Simulation summary

Al$_{3}$AsN$_{2}$, (100)-oriented film, approximately 10 Å thick, indexed in the ordered unit cell, with Sb on the outermost As sites by PBE+D4 → conduction band minimum below the vacuum level 3.9 eV